Computed values

We ran SG4 on a neutral molybdenum vacancy (8-fold site) in Mo1 S1 Te3 W1 in Pm (24 atoms per supercell, pure elements as reference) (remark: doubtful: it includes the strain energy of another functional's geometry) and found that its defect formation energy is 2.7 eV. When the Br1 I2 La1 (001) surface in P2₁/m (d_slab = 7.5 Å) is calculated with HSE06, the calculated energy band gap is 3.8 eV. We ran r2SCAN+D3(BJ)-ATM on aluminum substituting for tin in Hf5 Sb2 Sn1 in C2/c (1-in-4 replacement) and found that its density of states within about 0.4 eV of the Fermi energy is 0.618 states/eV per atom. When lead substituting for lithium in Li1 Nb3 O8 in Cmcm (1-in-4 replacement) is calculated with PBEsol, the substitutional energy is 2.3 eV. We ran HSE06+D3(BJ) on antimony substituting for arsenic (6-fold site) in As2 S1 Se2 in C2/m (1-in-12 replacement) (remark: doubtful: it includes the strain energy of another functional's geometry) and found that its substitutional energy is -0.1 eV. When the Cd5 S2 Te3 (100) surface in Imm2 (d_slab = 6.6 Å) is calculated with r2SCAN, the conduction band minimum below the vacuum level is 3.8 eV. We ran r2SCAN+D3(BJ) on the (100) surface of Na2CN2 in C2/m (7.1 Å film) and found that its IP is 4.2 eV. When a neutral Te-on-Se antisite in GeSeTe in C2 (36-atom cell) is calculated with HSE06, the calculated widest gap in the density of states around EF is 0.836 eV and the calculated highest occupied to lowest unoccupied eigenvalue gap is 0.836 eV. As measured, Pb1 S2 Sn1 (Pnma) has an optical gap of 1.05 eV. We ran PBEsol on Pb1 S2 Sn1 in Pmmn and found that its calculated energy band gap is 0.0 eV. We ran HSE06 on the Bi2 Se3 (100) surface in P2₁/m (d_slab = 7.2 Å) and found that its avg. NN distance rNN is 2.756 angstrom, its vertical distance between the film's topmost and bottommost nuclei is 6.085 angstrom and its min. internuclear distance is 2.678 angstrom. When Bi1 S3 Sb2 Sc1 Te3 in Pm is calculated with PET-OMAD-S+D3(BJ) (machine-learned potential), the E_form is -0.6 eV atom⁻¹. When Ag1 Pd1 Sc1 in I4mm is calculated with r2SCAN, the calculated energy band gap is 0.0 eV. When the Al1 Cu4 Sc5 (101) surface in P4/mmm (d_slab = 12.6 Å) is calculated with r2SCAN, the E_surf is 1.7 J/m2. We ran PBEsol on a neutral Nb-on-W antisite (next to 4 V and 4 W) in NbVW2 in F-43m (32-atom cell, from the pure elements) and found that its defect formation energy is 0.3 eV. When the C1 Co1 Zr1 (101̄0) surface in P6̄2m (d_slab = 15.4 Å) is calculated with HSE06 (remark: doubtful: the cells may be in different spin or electronic states, so their differences needn't come from the stated change), the work function φ is 3.5 eV. We ran rev-vdW-DF2 on the Ge2 Ni2 Yb1 (100) surface in I4/mmm (d_slab = 8.0 Å) and found that its work function φ is 4.4 eV.